Calculated properties

* 2 Zn_Ca in 16-formula-unit wurtzite CaO, one quasi-random supercell, relaxed to zero stress, SG Pm: HSE06 on r²SCAN+rVV10 geometries (remark: not checked against measurements; the wurtzite cell's phonons weren't tested) calculated bandgap energy 4.36 eV
* (Zn, W) co-doped layered hexagonal GaN with 25% Zn and 8.33% W on the cation sites, layers held flat, stress-free, Ga32Zn12W4N48 SQS supercell, one configuration: HSE06 on r²SCAN+rVV10 geometries (remark: this method missed its lab check; a structure has almost no gap, so the k-mesh may be too coarse) calculated bandgap energy (counting any defect levels) 0.42 eV
* polar orthorhombic (Pca21) HfO2 with Lu on 6.25% of the cation sites and compensating vacancies on 1.56% of the O sites, epitaxial constraint: polar phase (001), biaxial strain 0%, orientation of lowest energy for this phase, 1 SQS, Hf30Lu2O63: HSE06 on r²SCAN+rVV10 geometries (remark: not checked against measurements) calculated bandgap energy (counting any defect levels) 4.96 eV
* bilayer with ZrS2 below and ZrSSe above, AbC BaC stacking, ZrSSe layered S-Zr-Se from the bottom, anion positions in capital letters, lowest plane first, strained to remove the lattice mismatch: HSE06 on r²SCAN+rVV10 geometries (remark: not checked against measurements) calculated bandgap energy 1.30 eV
* In-doped layered hexagonal GaN (16.7% of cation sites, layers held flat), on a wurtzite-phase (0001) template at +2% epitaxial strain, single quasirandom Ga40In8N48 supercell: HSE06 on r²SCAN+rVV10 geometries (remark: this method missed its lab check) calculated bandgap energy (counting any defect levels) 2.51 eV
* wz-GaN:Mg,Hf with 16.7% Mg and 16.7% Hf as percentages of all cation sites, (0001) epitaxial film, -2% biaxial strain, alloy modeled by one Ga32Mg8Hf8N48 SQS, polarization reversal of 48 formula units along the lowest path found without constraints: HSE06 on r²SCAN+rVV10 geometries calculated bandgap energy (at the transition state) 2.81 eV
* La/Nb co-substituted Pca2₁ HfO2 (La on 6.25% of cation sites, Nb on 6.25% of cation sites), (001)-oriented film at 0% epitaxial strain, biaxial, one Hf28La2Nb2O64 special quasirandom structure, uniform switching in which polar layers become spacers and vice versa: HSE06 on r²SCAN+rVV10 geometries calculated bandgap energy (at the transition state) 4.81 eV
* polar orthorhombic (Pca21) Hf0.5Zr0.5O2 with Er on 6.25% of the cation sites and compensating vacancies on 1.56% of the O sites, epitaxial constraint: polar phase (001), biaxial strain 0%, orientation of lowest energy for this phase, 1 SQS, Hf15Zr15Er2O63: LDA (remark: not checked against measurements; 4f levels left out) calculated bandgap energy (counting any defect levels) 3.35 eV
* wurtzite-type GaN with lutetium substituted on 33.3% of the cation sites, (0001) film, equibiaxial strain +2%, one SQS realization, cell contents Ga32Lu16N48: r²SCAN+rVV10 (remark: the same calculation in HSE06 missed its lab check) calculated bandgap energy (counting any defect levels) 2.11 eV
* hafnium-doped wurtzite Zn0.67Mg0.33O (4.17% of the cation sites) with 4.17% compensating cation vacancies, stress-free, Zn28Mg16Hf2O48 SQS supercell, one configuration: HSE06 on r²SCAN+rVV10 geometries (remark: this method missed its lab check) calculated bandgap energy (counting any defect levels) 3.28 eV
* HfO2, tetragonal, S.G. P42/nmc, cation sites 6.25% Ca and 12.5% Nb, stress-free, Hf26Nb4Ca2O64 SQS supercell, one configuration: HSE06 on r²SCAN+rVV10 geometries (remark: not checked against measurements; the tetragonal cell is distorted, and is tetragonal only on average) calculated bandgap energy (counting any defect levels) 4.62 eV
* N-doped Pca2₁ HfO2 with N substituting on 3.12% of the anion sublattice and compensating O vacancies on 1.56% of O sites, (001) film at -2% biaxial strain, Hf32O61N2 cell, lowest unconstrained path found for polarization reversal in 32 formula units: HSE06 on r²SCAN+rVV10 geometries calculated bandgap energy (at the transition state) 4.55 eV